Simulation summary

trigonal zirconium phosphite (Zr(HPO3)2) in P-3, trigonal
functional: r²SCAN+rVV10
m_h* (ab plane): 2.0 m0
m_h* along c: 18 m0

Cs3Na2UCl9 in P-3m1
functional: r²SCAN+U
m_h* (ab plane): 20 m0

triclinic Rb2RuBr2F4 in P-1, triclinic
functional: DFT (r2SCAN)
[111] hole mass: 3.1 m0

PbYAgF6 in P-31c
functional: DFT (r2SCAN)
m_h* (ab plane): 8.6 m0
m_h* along c: 7.2 m0